Calculated properties

## RhCu5 [#155], (10-10) slab, 7.6 Å film
PBEsol results
calculated band gap: 0.0 eV

## Hf2Ta2NbC5 [I4/mmm], (001) surface, 11.2 Å film
HISS results
calculated band gap: 0.0 eV

## WMoPt4, (110) film, about 8 Å thick
HSE12s results
calculated band gap: 0.0 eV

## Ba2La4As3N2 [#139], (101) slab, 14.3 Å film
HSE06 results
calculated band gap: 0.0 eV